crystal	symmetry	system	functional	remark	result
SmAgSe2	R-3m, no. 166	using the NaSmSe2 cell parameters	DFT (r2SCAN)	-	net spin moment 1.3 μ_B/atom
Lu2SiSe	R-3m	-	MACE-MPA-0 (machine-learned potential)	-	bulk modulus 72 GPa
SnAuRhTi	F-43m, no. 216	-	HISS	-	mean atomic volume 17 Å3/atom
VNb3Se10	Pm, no. 6	ε_biax = +1% in the (001) plane	r2SCAN+D3(BJ)	-	mean atomic volume 26 Å3/atom
Fe2K6O5	Cm, no. 8	uniaxial [001] strain of -0.8%	hybrid DFT (HSE06)	-	net spin moment 0.0 μ_B/atom
NbGeO4	I-4, no. 82	-	DFT (LDA)	-	electronic density of states near the Fermi level (within about 0.2 eV) 0.458 states/eV per atom
Sb2TeO6	Ccce, no. 68	-	SevenNet-l3i5 (machine-learned potential)	-	mean atomic volume 14 Å3/atom
CoAlMoTi3	Amm2, no. 38	-	EAM (force field)	-	mean atomic volume 16 Å3/atom
MoWP2Sb2	Cm, no. 8	ε_biax = +1.2% in the (001) plane	DFT (r2SCAN)	-	a 12.19 angstrom; unit-cell edge length b 3.325 angstrom; lattice parameter c 5.398 angstrom; mass per unit volume 8.886 g/cc; average nearest-neighbor distance 2.515 angstrom; minimum first-shell coordination distance d_min of W 2.505 angstrom
Be2Pb3S5	C2/m, no. 12	-	DFT-PBEsol	-	electron effective mass 0.20 m_e
Pt6MoCr	P-6m2, no. 187	-	MACE-MPA-0 (machine-learned potential)	-	mean atomic volume 15 Å3/atom
SbTeSe3	P21/m	-	hybrid DFT (HSE06)	doubtful: it includes the strain energy of another functional's geometry	formation enthalpy 0.0 eV atom⁻¹